Compound; System; Method; Remark; Result
α-cristobalite SiO2(101) surface with 4.9 single silanol groups per nm²; "band of the C-C stretch of CH3 bonded to C (mixed with the N-C stretch of CH3 bonded to N; 2 modes per cell) at the reacting site after the step O-H* + Hf(NEtMe)4 → O-Hf(NEtMe)3* + HNEtMe, slab model with a cell area of 1.6 nm²"; r2SCAN+rVV10; "such values missed their lab check in r2SCAN+rVV10; the product may have lower forms"; harmonic freq. (intensity-weighted avg.) 1028 cm-1
clean Si(100)-p(2×2) with buckled dimers; band of the skeletal bend at CH2 bonded to C and N (one mode per cell) at the reacting site after the step Hf(NEtMe)4 → Hf(NEtMe)3* + NEtMe*, slab model with a cell area of 1.2 nm²; r2SCAN+rVV10; the product may have lower forms; "harmonic vibrational frequency 309 cm-1; harmonic frequency with H replaced by D 273 cm-1"
β-silicon nitride; titanium–hydrogen complex (Ti_{Si}–H_{i}), charge 0, Cs symmetry, local vibrational mode: the 3rd highest of 3, mostly of atoms other than the defect's H, in a phonon gap; DFT-r2SCAN; its lab check passed, but had no case like this; "harmonic frequency 789 cm-1; ν̃_harm (¹⁴N → ¹⁵N at an N 1.03 Å from the defect H) 776 cm-1"
hydroxylated α-Al2O3(0001) with a bridging OH density of 15.3 nm⁻²; "band of the Mo-O stretch of O bonded to Al and Mo (mixed with the bend of OH bonded to Mo; one mode per cell) at the reacting site after the step O-MoF5* + H2O → O-MoF4(OH)* + HF (earlier: MoF6 binds at O-H and loses F as HF), slab model with a cell area of 1.4 nm²"; r2SCAN+rVV10; "such values missed their lab check in r2SCAN+rVV10; the product may have lower forms"; "harmonic vibrational frequency 891 cm-1; harmonic frequency with H replaced by D 881 cm-1"